crystal	space group	system	method	surface energy [J/m^2]
B4As3P	Pmn2_1, No. 31	(120) slab	r2SCAN+rVV10	1.6
Sr2HfSiO6	Fm-3m, No. 225	(100) slab	r2SCAN	1.3
Cu3Ti2Ta2O12	Pn-3	(100) surface	r2SCAN+U	1.1
Ba3Pd2	R-3, No. 148	(10-11) slab	r2SCAN	0.4